DFT results

compound & case & theory & remark & computed mean energy of the majority-spin in-gap impurity band above the valence band maximum [eV] & computed offset from the valence band maximum to the bottom of the majority-spin in-gap dopant band [eV] & computed energy from the top of the valence band to the top of the majority-spin impurity band within the bandgap [eV] & fractional occupation of the majority-spin impurity band in the band gap [%] & degree of localisation on Sn of the majority-spin impurity band in the gap [%] & contribution from the neighbours of Sn to the impurity band in the band gap (majority spin) [%] \\
\hline
γ-InSe (R3m) with Sn on 2% of the In sites (3.4×10²⁰ cm⁻³) & bulk layered crystal, periodic array of neutral dopants, site beside 3 Se and 1 In (in its layer's upper half, along z), at the undoped r2SCAN+rVV10 lattice, site symmetry m, no spin-orbit coupling & LAK on r²SCAN+rVV10 geometries & not checked against measurements; another form is close in energy, and other methods may prefer it & 0.78 & 0.67 & 0.81 & 100 & 21 & 48 \\